DFT results

1. Sn3ZnO4 (space group Amm2), sheet, 1 layer: HSE06+D3 mean distance to the nearest neighbour 2.085 Å, height between the outermost atoms 2.371 Å, lattice constant a 3.969 Å, lattice constant b 7.320 Å
2. YSc2N3 (100) surface (space group P21/m), 16.9 Å film: HSE mean distance to the nearest neighbour 2.183 Å, distance between the film's outermost nuclei 15.76 Å, shortest distance between two atoms 1.981 Å
3. Zn2SeTe (space group Cm), (010) surface, 10.4 Å film: HSE mean distance to the nearest neighbour 2.481 Å, distance between the film's outermost nuclei 8.933 Å, shortest distance between two atoms 2.393 Å
4. TiNb4Ge3 (100) surface (space group I4/mcm), 10.1 Å film: r²SCAN mean distance to the nearest neighbour 2.619 Å, distance between the film's outermost nuclei 9.225 Å, shortest distance between two atoms 2.527 Å
5. Co3Al4 (11-20) surface (space group R3m), 5.4 Å film: GGA-PBEsol mean distance to the nearest neighbour 2.412 Å, distance between the film's outermost nuclei 4.495 Å, shortest distance between two atoms 2.302 Å
6. Sb3AsSe6 (space group P21/m), sheet, 2 layers: HSE06+D3 mean distance to the nearest neighbour 2.559 Å, height between the outermost atoms 22.17 Å, mean spacing of the layers 11.62 Å
7. MgGa2Te4 (space group R-3m), atomically thin sheet, 2 layers: HSE06+D3 mean distance to the nearest neighbour 2.625 Å, height between the outermost atoms 24.42 Å, mean spacing of the layers 13.99 Å
8. NbRh4Al5 (110) surface (space group P4/mmm), 6.3 Å film: r²SCAN mean distance to the nearest neighbour 2.551 Å, distance between the film's outermost nuclei 4.317 Å, shortest distance between two atoms 2.474 Å
9. Ag2TeCl6 (space group R-3), atomically thin sheet, 1 layer: rev-vdW-DF2 mean distance to the nearest neighbour 2.619 Å, height between the outermost atoms 2.940 Å, lattice constant a 6.817 Å
10. WRh3Al2 (space group P4/mmm), (101) surface, 11.0 Å film: r²SCAN mean distance to the nearest neighbour 2.525 Å, distance between the film's outermost nuclei 10.11 Å, shortest distance between two atoms 2.450 Å
11. NbRhAl2, film, in (110) orientation,, about 8 Å thick (on the ordered crystal's own axes), with Cu for the outermost Al: GGA-PBEsol mean distance to the nearest neighbour 2.539 Å, height between the outermost atoms 6.010 Å, distance from a replaced site to the nearest atom of the rest of the film 2.570 Å
12. Ag2CdSiS3Se (010) surface (space group Cm), 11.7 Å film: HSE mean distance to the nearest neighbour 2.292 Å, distance between the film's outermost nuclei 11.60 Å, shortest distance between two atoms 2.059 Å